{"compound": "CSi3", "space_group": "Cmcm, No. 63", "method": "SCAN+rVV10", "volume [Å³/atom]": 14.8}
{"compound": "Mg2SeTe", "space_group": "R-3m, No. 166", "method": "LDA", "volume [Å³/atom]": 22.2}
{"compound": "MoIrZn", "space_group": "P4mm, No. 99", "method": "PBEsol", "volume [Å³/atom]": 14.2}
{"compound": "Pd2AgZn6", "space_group": "P-62m, No. 189", "method": "r²SCAN", "volume [Å³/atom]": 14.6}
{"compound": "titanium orthosilicate", "space_group": "Cmmm, No. 65", "method": "PBEsol", "volume [Å³/atom]": 9.1}
{"compound": "MAX-phase Ti2AlN", "system": "+1% [1-100] uniaxial strain", "method": "HISS", "volume [Å³/atom]": 12.8}
{"compound": "RbKMgCl4", "space_group": "I4mm, No. 107", "method": "PBEsol", "volume [Å³/atom]": 27.5}
{"compound": "Hf3C2N", "space_group": "P-3m1, No. 164", "method": "PBEsol", "volume [Å³/atom]": 12.0}